Q: What does rev-vdW-DF2 give for MoO2Cl2 adsorbed on Si-terminated Mo3Si(110) precovered with 3.7 N(CH3)2 per nm² (1.35 nm² cell) (remark: the layer rearranges into a higher form than its reference, and a lower one may exist; the search may have missed a lower arrangement of the layer)?
A: The net adsorbate charge (Bader partitioning of the electron density) is -2.65 e, the adsorption-induced work function change is 0.61 eV and the wavenumber of the stiffest harmonic adsorbate mode is 631 cm⁻¹.

Q: What does r²SCAN+rVV10 give for Si2H6/Si(100)-(2×1) with NH2 and H on opposite ends of each dimer and every NH2 on the same side of the row (0.85 intact molecules per nm²) (remark: at best metastable, as a reacted form is lower in r2SCAN+rVV10; some Bader basins are ill defined)?
A: The Bader net charge on the adsorbed molecule or its fragments is -0.01 e.

Task: estimate the rev-vdW-DF2 result for the SiHCl3 adsorbate on the Si termination of TiSi2(111) (C54 structure) with an existing bromine adlayer of 8.8 atoms nm⁻² (1.36 nm² of surface per periodic cell) (remark: the surface itself rearranges; the layer has a lower arrangement that the search missed; the search may have missed a lower arrangement of the layer; may include a further rebuilding of the surface; the layer is metastable).
Answer: net adsorbate charge (Bader partitioning of the electron density) -0.01 e, adsorption-induced work function change 0.12 eV and wavenumber of the stiffest harmonic adsorbate mode 2243 cm⁻¹

Q: What does rev-vdW-DF2 give for NH3* on CH2CHCH2-precovered Ir(111), 1.9 CH2CHCH2 nm⁻² (1.03 nm² of surface per periodic cell)?
A: The net adsorbate charge (Bader partitioning of the electron density) is 0.19 e, the adsorption-induced work function change is -0.64 eV and the wavenumber of the stiffest harmonic adsorbate mode is 3430 cm⁻¹.

Task: estimate the rev-vdW-DF2 result for O2 adsorbed on Ru(0001) precovered with 1.9 Me-amd per nm² (1.59 nm² cell, Me-amd: N,N'-dimethylacetamidinate) (remark: an adsorbed state may be short-lived; only a state on top of the layer, and a chemisorbed one may have been missed).
Answer: net adsorbate charge (Bader partitioning of the electron density) -0.33 e, adsorption-induced work function change 0.74 eV and wavenumber of the stiffest harmonic adsorbate mode 1296 cm⁻¹

Task: estimate the rev-vdW-DF2 result for Cu(P(CH3)3)Cp adsorbed on Al-terminated θ-CuAl2(001) precovered with 6.6 CH3 per nm² (1.83 nm² cell).
Answer: net adsorbate charge (Bader partitioning of the electron density) 0.03 e, adsorption-induced work function change -0.21 eV and wavenumber of the stiffest harmonic adsorbate mode 3152 cm⁻¹

Q: What does rev-vdW-DF2 give for atomic H on Al–Rh-terminated RhAl(110) in the presence of 3.0 adsorbed AlCl per nm² (1.01 nm² of surface per periodic cell) (remark: the search may have missed a lower arrangement of the layer)?
A: The net adsorbate charge (Bader partitioning of the electron density) is -0.31 e, the adsorption-induced work function change is -0.07 eV and the wavenumber of the stiffest harmonic adsorbate mode is 1100 cm⁻¹.

Task: estimate the rev-vdW-DF2 result for MoO2(acac)2 adsorbed on Mo(110) precovered with 9.1 CO per nm² (1.75 nm² cell, acac: acetylacetonate).
Answer: net adsorbate charge (Bader partitioning of the electron density) -1.07 e, adsorption-induced work function change -1.82 eV and wavenumber of the stiffest harmonic adsorbate mode 3123 cm⁻¹

Q: What does rev-vdW-DF2 give for SiH3N(CH3)2 on the Co/Si-terminated (100) surface of CoSi at an initial CO coverage of 3.4 nm⁻² (1.17 nm² of surface per periodic cell) (remark: an adsorbed state may be short-lived; it may split as it lands)?
A: The net adsorbate charge (Bader partitioning of the electron density) is -0.06 e, the adsorption-induced work function change is -0.64 eV and the wavenumber of the stiffest harmonic adsorbate mode is 3059 cm⁻¹.

Q: What does rev-vdW-DF2 give for O* on Al/Ru-terminated RuAl(110)?
A: The net adsorbate charge (Bader partitioning of the electron density) is -1.18 e, the ΔΦ_ads at an area of 1.01 nm² per adsorbate is 0.13 eV and the wavenumber of the stiffest harmonic adsorbate mode is 487 cm⁻¹.

Q: What does r²SCAN+rVV10 give for Hf(NMe2)4 adsorbed on AlN(0001), with three F for every four top Al atoms (1.00 intact molecules per nm²) (remark: partly dissociated, with a bond stretched by over 18%; the slab has an unscreened polarization field; a bond of the surface opens)?
A: The Bader net charge on the adsorbed molecule or its fragments is 0.09 e and the E_vac(after adsorption) − E_vac(before adsorption) is -1.09 eV.

Q: What does r²SCAN+rVV10 give for Ti(OiPr)4 adsorbed on fluorinated rutile TiO2(110), with 5.2 terminal F and 5.2 bridging F per nm² (0.65 intact molecules per nm²) (remark: partly dissociated, with a bond stretched by over 18%; the surface is metastable, as it has a lower form; at best metastable, as a reacted form is lower in r2SCAN+rVV10)?
A: The Bader net charge on the adsorbed molecule or its fragments is 0.41 e and the E_vac(after adsorption) − E_vac(before adsorption) is -1.60 eV.